Computed values

- ordered Mg0.5Zn0.5 [Amm2, no. 38]: rSCAN (remark: doubtful: it includes the strain energy of another functional's geometry) mixing enthalpy (reference states: Zn and Mg, both in space group P63/mmc) -51.80 meV atom⁻¹